Sc2GaAlO6 [Cm] by MACE-MPA-0 (machine-learned potential) → softest optical mode frequency at q = 0 (negative if unstable) 105.2 cm-1
NiSiV [No. 216] by SevenNet-l3i5 (machine-learned potential) → softest optical mode frequency at q = 0 (negative if unstable) 283.0 cm-1
beta-trilithium phosphate [No. 31], (100) plane strained biaxially by +0.75% by DFT (PBE) → softest optical mode frequency at q = 0 (negative if unstable) 156.5 cm-1, average electronic part of the relative permittivity 2.521, mean long-wavelength refractive index 1.588 [experiment: unstrained Li3PO4 (lithiophosphate, Pmn21): refractive index = 1.557 (at 589 nm, middle principal value)]
antifluorite magnesium plumbide, (001) in-plane biaxial strain of +1.5%, no out-of-plane cell relaxation by EAM (force field) → softest optical mode frequency at q = 0 (negative if unstable) 144.4 cm-1
CSn7 [No. 215], (001) plane strained biaxially by -4.5% by PET-OMat-S (machine-learned potential) → softest optical mode frequency at q = 0 (negative if unstable) 22.66 cm-1
BaHf2O6Pb [No. 6] by MACE-MPA-0 (machine-learned potential) → softest optical mode frequency at q = 0 (negative if unstable) -33.18 cm-1
BaCa2Sn3O9 [P4/mmm] by MACE-MPA-0 (machine-learned potential) → softest optical mode frequency at q = 0 (negative if unstable) -135.1 cm-1
chalcopyrite ZnGeAs2 [I-42d], +0.5% uniaxial strain along [001] by PET-OMat-S (machine-learned potential) → softest optical mode frequency at q = 0 (negative if unstable) 70.52 cm-1